Simulation summary

r2SCAN+rVV10 gives a vacancy of Se in free-standing monolayer PdSe2 (pentagonal) (remark: such values missed their lab check) a (−/2−) CTL above the VBM of 2.11 eV, a (−/2−) CTL below the CBM of -0.50 eV and a defect level ε(-1/-2) with respect to the vacuum level of -3.51 eV.
r2SCAN+rVV10 predicts that Au_2/α-cristobalite SiO2(101) with 4.9 single Si–OH groups per nm² (energetically preferred 3D or upright adsorption geometry) has a minimum Au-Au interatomic distance in the cluster of 2.47 Å, a minimum distance to surface O atoms of 2.16 Å, a total Bader charge of the cluster of -0.02 e, a μ_spin(cluster), Hirshfeld of 0.0 μ_B and an energy to detach the cluster from the support with its shape held frozen (positive if bound) of 1.37 eV.
HSE06 ΔSCF on r2SCAN geometries predicts that the aluminum–carbon complex (Al_Si–C_Si) in c-silicon (charge -1, atom: C with 3 Si at 1.97 Å and 1 Al at 2.09 Å, part of the defect) (remark: such values missed their lab check; one k-point can split like atoms by about 0.3 eV) has a C 1s core-level binding energy shift relative to substitutional C on the Si site in charge state 0 of -0.92 eV.
r2SCAN gives a freestanding NW (wire axis ∥ [100], D = 0.64 nm) of nickel monosilicide in Pnma (14 atoms/cell, cell formula Ni7Si7) (remark: partly reconstructed from the ideal cut; magnetic here, unlike the bulk, perhaps spuriously; functionals differ widely on its moments; another spin state competes) a highest atom-resolved magnetic moment of 0.14 μ_B, a lowest site magnetic moment (largest moment taken as positive) of 0.00 μ_B and a sum of local magnetic moments per 14-atom cell of 0.56 μ_B.
r2SCAN on HSE06 geometries gives a boron vacancy in hexagonal boron nitride (experimental lattice parameters, q = -1, S = 1, approximately D3h symmetry) a summed spin population Σρ(B) of 0.02 electrons and a summed spin population Σρ(N) of 1.98 electrons.
RPBE gives Si dangling bond with two Si and one O back bonds near the Si(001)/SiO2 interface (1.2 Å into the Si from interface 1, total charge 0, reaction: Si• + H2 → Si-H + H) (remark: one path at one site in one model; the released atom ends up bonded, not free; the same calculation in HSE06 missed its lab check) an energy of the reaction-path starting point relative to the neutral dangling bond and H2 at infinite separation of 0.35 eV, a ΔETS vs. DB⁰ + H2(g) of 1.27 eV, a final-state energy, EFS, with the bare neutral dangling bond and H2 in the gas phase as the energy zero of 0.13 eV and a total-energy change from separated reactants to separated products of 1.11 eV.
PBEsol predicts that B in an interstitial site of the Σ3 (111)[1-10] symmetric tilt boundary of CsCl-type NiAl (areal solute density 1.76 atoms/nm²) (remark: not checked against measurements) has an E_seg (best site, relative to the matching site in bulk NiAl, negative if bound) of -1.46 eV.
HSE06 (relaxed in HSE06) predicts that interstitial O in amorphous Ga-Zn oxide (Ga:Zn = 2:1) (at a site where it rests at charge 0 as a peroxide ion, with O bonded to Ga at 1.94 Å, Ga at 1.96 Å, and O bonded to Ga at 1.89 Å, Zn at 2.33 Å, Fermi level at the conduction band minimum, against ½O2) (remark: a learned potential made the glass; not checked against measurements, and a related check on crystals missed; one site in one model) has a formation energy at charge 0 of 1.00 eV, a formation energy at charge -1 of -0.73 eV and a formation energy at charge -2 of -2.43 eV.
PBEsol predicts that rutile-structured TiO2 with 2 aluminum substituted for titanium and 1 missing oxygen atom per 16 formula units (lowest arrangement found, (110) film strained 50% of the way to the lattice of SnO2, space group Cm, the ideal rutile cell's axes a ≤ b, single domain at 0 K and fixed strain) (remark: the same calculation in r2SCAN+rVV10 missed its lab check; the rutile cell can't hold a distortion that may lower it; for one orientation of the dopants; the cell is polar, so this may be a frozen ferroelectric's response; r2SCAN+rVV10 missed a lab check of how strain shifts anatase's soft mode; undoped rutile TiO2 comes out much too soft) has an out-of-plane ΔP at 1 MV/cm (softer polarity) of 3.68 μC/cm2 and an out-of-plane energy storage density at 1 MV/cm (softer polarity) of 1.83 J/cm³.
HSE06 (partly with r2SCAN force constants) + T-matrix and Boltzmann transport gives Au on In's site in zinc-blende InP in F-43m (charge -2, no free-carrier scattering, 1e20 defects/cm³) (remark: the same calculation in r2SCAN missed its lab check on dopants that give free carriers) a κL (300 K, defect mass perturbation only) of 34.0 W/(m K).
rev-vdW-DF2 gives an ordered monolayer of the carboxylic acid C19H38O2 (R-COOH → RCOO* + ½ H2, R = octadecyl) on bare Ir(111) (5.24 molecules per nm², 1 per cell) (remark: this kind of calculation missed its lab check; such changes were mostly too negative) a change in work function after coating (Δφ) of -2.41 eV.
one-shot HSE06 on r2SCAN+rVV10 orbitals and geometries predicts that an isolated slab with 8 metal-atom layers built from bulk ferroelectric Pca21 HfO2 in the (011) orientation (polar axis along c, 1 O replaced by NH on each surface per 37 Å² cell) (remark: not checked against measurements; includes the effect of the field from its faces' net charge; it may have no barrier to the lower form; rough, as the bare film leaves this phase; only metastable) has a formation energy per NH replacing one O of the pristine slab, using NH3 and producing H2O (negative if favorable) of 1.917 eV.
HSE06 gives a silicon-for-nitrogen substitution in wurtzite aluminum nitride in P6_3mc (Δμi = 0 for all elements, relative to the elemental phases) (remark: not checked against measurements) a defect formation enthalpy with the Fermi energy at midgap of 8.94 eV, a favored charge state for the Fermi level at the gap center of 0.00 e, a defect formation energy ΔHD,q (q = +2, EF = EV) of 4.93 eV, a defect formation energy ΔHD,q (q = +1, EF = EV) of 6.68 eV, a defect formation energy ΔHD,q (q = 0, EF = EV) of 8.94 eV and a defect formation energy ΔHD,q (q = -1, EF = EV) of 11.84 eV.
r2SCAN+rVV10 predicts that the reaction [C2H5S]* + HfCl4 → Cl* + [C2H5S]HfCl3* at a full inhibitor layer of ethanethiol (bound by EtSH → C2H5S* + ½ H2; 6.1 per nm²), less one molecule per cell, on bare W(110) surface (1.48 nm² supercell) (remark: not checked against measurements) has a reaction energy before product desorption, relative to the separated reactants of -1.53 eV.
r2SCAN with spin–orbit coupling + Boltzmann transport with a constant mean free path predicts that Sr in Im-3m (r2SCAN structure) (remark: the same calculation in r2SCAN missed its lab check) has an ordinary RH (295 K, B → 0) of 0.783 ×10⁻¹⁰ m³/C.
PBEsol on r2SCAN geometries gives interstitial C at the intrinsic stacking fault on (111) in Cu in Fm-3m (remark: not checked against measurements) an E_seg at the most favorable fault site, negative for attraction to the fault of -0.206 eV.